Computed values

formula & space group & theory & shear modulus G [GPa] & elastic modulus [GPa] \\
\hline
VAl & Cmmm & DFT-r2SCAN & 82 & 198 \\
YIr$_2$B$_2$ & Fddd & DFT-r2SCAN & 50 & 140 \\
Zr$_3$SnN & Cmcm & DFT-r2SCAN & 70 & 181 \\
Fe$_5$Ni$_6$Si & C2/m & DFT-r2SCAN & 82 & 215 \\